Calculated properties

crystal	case	theory	avg. d(Ni–N_ring) [Å]	average Ni–OH₂ bond length [Å]	number of hydrogen bonds donated to outer-sphere water molecules	total number of HBs accepted from the outer solvating waters
aqueous [Ni(C2H3N3)2(H2O)4]²⁺	octahedral, triplet, ligand bound by 2 ring N, protonated at ring N ×2; ligand, in any protonation state: 1,2,4-triazole	B3LYP-D4/C-PCM with 12 explicit outer waters	2.065	2.126	9	3
[Ni(C7H6N2)(H2O)5]²⁺(aq)	octahedral, triplet, ligand bound by 1 ring N, protonated at ring N; ligand, in any protonation state: benzimidazole	B3LYP-D4/C-PCM with 12 explicit outer waters	2.061	2.120	10	5